Calculated properties

P21/c monoclinic phase of HfO2 with Al dopants on 3.12% of cation sites and V co-dopants on 3.12%, σ = 0, single SQS configuration, Hf30AlVO64 / r²SCAN+rVV10 (remark: not checked against measurements) / mean optical permittivity 4.68
Gd-doped tetragonal (P42/nmc) Hf0.5Zr0.5O2 with Gd on 12.5% of cation sites and compensating vacancies on 3.12% of O sites, on a (111) polar-phase template at -2% epitaxial strain, in its own energetically favored orientation, one Hf14Zr14Gd4O62 quasirandom configuration / r²SCAN+rVV10 (remark: not checked against measurements; the tetragonal cell is distorted, and is tetragonal only on average; nearer to cubic than to tetragonal) / mean optical permittivity 4.83
P21/c-phase ZrO2 doped with molybdenum (12.5% of cation sites), charge-balanced by cation vacancies (6.25% of cation sites), σ = 0, single SQS configuration, Zr26Mo4O64 / r2SCAN (remark: not checked against measurements) / mean optical permittivity 5.00
gallium- and fluorine-doped tetragonal ZrO2 (space group P42/nmc) with Ga on 6.25% of the cation sites and F on 3.12% of the anion sites, σ = 0, single SQS configuration, Zr30Ga2O62F2 / HSE06 (remark: not checked against measurements; the tetragonal cell is distorted, and is tetragonal only on average) / mean optical permittivity 4.54
Yb-doped tetragonal (P42/nmc) HfO2 with Yb on 6.25% of cation sites and compensating vacancies on 1.56% of O sites, σ = 0, single SQS configuration, Hf30Yb2O63 / LDA (remark: not checked against measurements) / mean optical permittivity 5.17
tetragonal (P42/nmc) HfO2 with Ce on 6.25% of the cation sites, clamped to the polar phase's (001) plane at -2% biaxial strain, in its own lowest orientation, one quasi-random Hf30Ce2O64 cell / r2SCAN (remark: not checked against measurements) / mean optical permittivity 4.89
polar orthorhombic (Pca21) HfO2 with Lu on 6.25% of the cation sites and Nb on 6.25% of the cation sites, σ = 0, single SQS configuration, Hf28Lu2Nb2O64 / LDA (remark: not checked against measurements) / mean optical permittivity 5.27
P21/c monoclinic phase of Hf0.5Zr0.5O2 with Sc dopants on 12.5% of cation sites and Nb co-dopants on 12.5%, σ = 0, single SQS configuration, Hf12Zr12Sc4Nb4O64 / r²SCAN+rVV10 (remark: not checked against measurements) / mean optical permittivity 4.93
tetragonal (P42/nmc) HfO2 with La on 6.25% of the cation sites and Nb on 6.25% of the cation sites, clamped to the polar phase's (001) plane at -2% biaxial strain, in its own lowest orientation, one quasi-random Hf28La2Nb2O64 cell / r²SCAN+rVV10 (remark: not checked against measurements; the tetragonal cell is distorted, and is tetragonal only on average) / mean optical permittivity 4.77
polar orthorhombic (Pca21) ZrO2 with Y on 3.12% of the cation sites and Ta on 3.12% of the cation sites, stress-free, one quasi-random Zr30YTaO64 cell / PBEsol (remark: not checked against measurements) / mean optical permittivity 5.51
Li-doped m-ZrO2 (P21/c), 6.25 cat% Li, with 4.69% compensating O vacancies, σ = 0, single SQS configuration, Zr30Li2O61 / r2SCAN (remark: not checked against measurements) / mean optical permittivity 4.65
(Sc, Ta)-codoped t-Hf0.5Zr0.5O2 (P42/nmc) with dopants on 3.12% and 3.12% of cation sites, respectively, σ = 0, single SQS configuration, Hf15Zr15ScTaO64 / r²SCAN+rVV10 (remark: not checked against measurements) / mean optical permittivity 4.95
polar orthorhombic ZrO2 whose cation sites are 12.5% Gd and 6.25% Ge, with 3.12% of the O sites vacant to compensate, σ = 0, single SQS configuration, Zr26Gd4Ge2O62 / HSE06 (remark: not checked against measurements; the polar phase is strongly distorted) / mean optical permittivity 4.48
Ce-doped tetragonal HfO2 (P42/nmc) with 37.5% of the cation sites substituted, σ = 0, single SQS configuration, Hf20Ce12O64 / HSE06 (remark: not checked against measurements; the tetragonal cell is distorted, and is tetragonal only on average) / mean optical permittivity 4.87
Al,F-codoped monoclinic HfO2 (P21/c) with Al on 3.12% of cation sites and F on 1.56% of anion sites, σ = 0, single SQS configuration, Hf31AlO63F / r2SCAN (remark: not checked against measurements) / mean optical permittivity 4.48
Sn-doped tetragonal Hf0.5Zr0.5O2 (P42/nmc) with 6.25% of the cation sites substituted, on a (001) polar-phase template at 0% epitaxial strain, in its own energetically favored orientation, one Hf15Zr15Sn2O64 quasirandom configuration / PBEsol (remark: not checked against measurements) / mean optical permittivity 5.32
(Ga, Ta)-codoped t-ZrO2 (P42/nmc) with dopants on 3.12% and 3.12% of cation sites, respectively, σ = 0, single SQS configuration, Zr30GaTaO64 / LDA (remark: not checked against measurements) / mean optical permittivity 5.58
Tb-doped tetragonal (P42/nmc) HfO2 with Tb on 12.5% of cation sites and compensating vacancies on 3.12% of O sites, σ = 0, single SQS configuration, Hf28Tb4O62 / LDA (remark: not checked against measurements; the tetragonal cell is distorted, and is tetragonal only on average; the cell is held, and may deform if free) / mean optical permittivity 5.08
polar orthorhombic (Pca21) Hf0.5Zr0.5O2 with V on 12.5% of the cation sites and compensating vacancies on 3.12% of the cation sites, stress-free, one quasi-random Zr14Hf13V4O64 cell / LDA (remark: not checked against measurements) / mean optical permittivity 5.73
tetragonal (P42/nmc) ZrO2 with Gd on 6.25% of the cation sites and compensating vacancies on 1.56% of the O sites, stress-free, one quasi-random Zr30Gd2O63 cell / r2SCAN (remark: not checked against measurements) / mean optical permittivity 5.02
P42/nmc HfO2 in which silicon atoms grouped on neighbouring sites replace 12.5% of the host cations, relaxed lattice, Hf28Si4O64 simulation cell / LDA (remark: not checked against measurements; the tetragonal cell is distorted, and is tetragonal only on average) / mean optical permittivity 4.97
nitrogen-doped ZrO2, monoclinic P21/c polymorph, 6.25% anion-site substitution, 3.12% of O sites vacant as compensation, relaxed lattice, Zr32O58N4 simulation cell / r2SCAN (remark: not checked against measurements) / mean optical permittivity 5.00
Ba-doped tetragonal (P42/nmc) HfO2 with Ba on 6.25% of cation sites and compensating vacancies on 3.12% of O sites, σ = 0, single SQS configuration, Hf30Ba2O62 / r2SCAN (remark: not checked against measurements; the tetragonal cell is distorted, and is tetragonal only on average) / mean optical permittivity 4.64
tetragonal (P42/nmc) Hf0.5Zr0.5O2 with La on 6.25% of the cation sites and compensating vacancies on 1.56% of the O sites, clamped to the polar phase's (111) plane at -2% biaxial strain, in its own lowest orientation, one quasi-random Hf15Zr15La2O63 cell / r2SCAN (remark: not checked against measurements; the tetragonal cell is distorted, and is tetragonal only on average) / mean optical permittivity 4.77
polar orthorhombic Hf0.5Zr0.5O2 whose cation sites are 6.25% Gd and 6.25% Ga, with 3.12% of the O sites vacant to compensate, σ = 0, single SQS configuration, Hf14Zr14Gd2Ga2O62 / r2SCAN (remark: not checked against measurements) / mean optical permittivity 4.74
Ca-doped m-HfO2 (P21/c), 3.12 cat% Ca, with 1.56% compensating O vacancies, σ = 0, single SQS configuration, Hf31CaO63 / HSE06 (remark: not checked against measurements) / mean optical permittivity 4.21
(La, Ta)-codoped t-ZrO2 (P42/nmc) with dopants on 6.25% and 6.25% of cation sites, respectively, σ = 0, single SQS configuration, Zr28La2Ta2O64 / r²SCAN+rVV10 (remark: not checked against measurements) / mean optical permittivity 5.09
polar orthorhombic (Pca21) Hf0.5Zr0.5O2 with La on 6.25% of the cation sites and P on 6.25% of the cation sites, σ = 0, single SQS configuration, Hf14Zr14La2P2O64 / PBEsol (remark: not checked against measurements; the polar phase is strongly distorted; a more distorted form of the stress-free polar phase is lower) / mean optical permittivity 5.13
monoclinic (P21/c) ZrO2 with Sc on 6.25% of the cation sites and V on 6.25% of the cation sites, stress-free, one quasi-random Zr28Sc2V2O64 cell / HSE06 (remark: not checked against measurements) / mean optical permittivity 4.60
Yb-doped m-HfO2 (P21/c), 12.5 cat% Yb, with 3.12% compensating O vacancies, σ = 0, single SQS configuration, Hf28Yb4O62 / r²SCAN+rVV10 (remark: not checked against measurements) / mean optical permittivity 4.44
tetragonal (P42/nmc) Hf0.5Zr0.5O2 with Cd on 3.12% of the cation sites and compensating vacancies on 1.56% of the O sites, stress-free, one quasi-random Zr16Hf15CdO63 cell / LDA (remark: not checked against measurements) / mean optical permittivity 5.39
polar orthorhombic Hf0.5Zr0.5O2 whose cation sites are 6.25% La and 3.12% Ti, with 1.56% of the O sites vacant to compensate, σ = 0, single SQS configuration, Zr15Hf14La2TiO63 / r2SCAN (remark: not checked against measurements) / mean optical permittivity 4.90